Computed values

- Al₂B₂PN₃ in No. 187: LDA (remark: doubtful: it includes the strain energy of another functional's geometry) energy of mixing from AlBN2 and AlBP2 in the P-6m2 structure 1115 meV/atom